Calculated properties

Pd5Pt (P-6m2), (11-20) facet, 4.1 Å thin film; PBEsol; surface energy 2.04 J/m2
ordered AlP0.6As0.4 (C2), (1 0 0) facet, 13.2 Å thin film; PET-MAD-S 1.6 (machine-learned potential); surface energy 1.59 J/m2
CoPt3 (R-3m), (10-10) surface, 7.8 Å film; PBEsol; surface energy 2.25 J/m2
Na2MgSnSe4 (I-4), (100) surface, 13.8 Å film; PET-OMAD-S (machine-learned potential) (remark: doubtful: the cells may differ in a second way, such as a distortion that only some of them made, so their differences needn't come from the stated change); surface energy 0.28 J/m2
C4MoTi4 (I4/m), (1 0 0) facet, 6.8 Å thin film; MACE-MPA-0 (machine-learned potential); surface energy 2.56 J/m2
NiB4 (R-3m), (11-20) surface, 5.8 Å film; HSE06 (remark: doubtful: it includes the strain energy of another functional's geometry); surface energy 2.48 J/m2
Pt3Sr2Zn6 (P-62m), (10-10) facet, 13.3 Å thin film; PBEsol; surface energy 1.00 J/m2
AgBO2 (C2/c), (0 0 1) facet, 7.6 Å thin film; r2SCAN+rVV10 (remark: doubtful: it includes the strain energy of another functional's geometry); surface energy 0.80 J/m2
BaMoSbO6 (P312), (11-20) surface, 10.8 Å film; PET-OMAD-S (machine-learned potential); surface energy 0.44 J/m2
Ag4Zn (C2/m), (001) surface, 9.0 Å film; MACE-MPA-0 (machine-learned potential); surface energy 0.90 J/m2
NbMn4P2 (P42/mnm), (001) surface, 7.2 Å film; HSE06 (remark: doubtful: it includes the strain energy of another functional's geometry); surface energy 2.82 J/m2
CrHfSi (Pnma), (1 0 0) facet, 13.3 Å thin film; PBEsol; surface energy 3.12 J/m2
IrPtSi2Zr2 (Pmn21), (1 0 0) facet, 7.8 Å thin film; optB88-vdW (remark: doubtful: it includes the strain energy of another functional's geometry); surface energy 2.45 J/m2
NiP2Zr (P4/nmm), (1 0 0) facet, 3.6 Å thin film; PET-OMat-S (machine-learned potential); surface energy 1.40 J/m2
Al8Ru (I4/mmm), (1 0 0) facet, 12.6 Å thin film; LDA (remark: doubtful: it includes the strain energy of another functional's geometry); surface energy 1.27 J/m2
ordered Mg0.5Cd0.5S (P-4m2), (1 0 0) facet, 6.1 Å thin film; HSE06; surface energy 0.53 J/m2
Ti3Co2 (P4/mmm), (110) surface, 4.2 Å film; r2SCAN (remark: doubtful); surface energy 2.07 J/m2
BaPPd (P-6m2), (11-20) facet, 6.2 Å thin film; PBEsol; surface energy 0.94 J/m2
Mo3Ta4 (C2/m), (1 0 0) facet, 5.1 Å thin film; WC (remark: doubtful: it includes the strain energy of another functional's geometry); surface energy 3.29 J/m2
Ir2Sb2TaY (Pmn21), (1 1 0) facet, 12.0 Å thin film; LDA (remark: doubtful: it includes the strain energy of another functional's geometry); surface energy 2.18 J/m2
LaOSn (P4/nmm), (1 0 0) facet, 10.1 Å thin film; HSEsol (remark: doubtful: it includes the strain energy of another functional's geometry); surface energy 0.77 J/m2
Au3Cu3Ga (P63/m), (0001) facet, 11.2 Å thin film; r2SCAN; surface energy 0.99 J/m2
Ba2SnZn (Fm-3m), (1 1 0) facet, 8.7 Å thin film; r2SCAN (remark: doubtful: it includes the strain energy of another functional's geometry); surface energy 0.50 J/m2
CuInSn (R-3m), (11-20) facet, 8.9 Å thin film; PET-OMat-S (machine-learned potential); surface energy 0.51 J/m2